Simulation summary

We ran HISS on an O vacancy with added 2 H near the interface of Al2O3 on Ga-terminated GaAs(001) (0.1 Å into the amorphous Al2O3 from interface 1, the upper cation-terminated (001) face of GaAs against Al2O3) (remark: one site in one model; a metastable level in HSE06; the passivant doesn't stay bonded at the defect; includes a wider rearrangement of the stack; the same calculation in HSE06 missed its lab check) and found that its +4/+3 trap level above the GaAs valence band edge is 0.76 eV and its +3/+2 trap level above the GaAs valence band edge is 0.27 eV.